First-principles data

Al3AsGa2N4 [#160] | DFT-PBE | calculated band gap: 0.00 eV